Calculations on the surface step H$_{2}$O* + Cl* → HCl* + OH* on the (321) face of molybdenum with rev-vdW-DF2 (remark: this method missed its lab check) yield a reaction barrier referenced to the separately adsorbed reactants of 1.06 eV.
With RPBE//rev-vdW-DF2, we obtain for the reaction Ru(cymene)(tmm)* + O* → Ru(cymene)* + CH2C(CH2)CH2O* on Ru(0001) precovered with 7.5 O per nm² (1.59 nm² cell, cymene: p-cymene, tmm: trimethylenemethane) (remark: only an estimate, as no saddle converged) a reaction barrier referenced to the separately adsorbed reactants of 0.92 eV.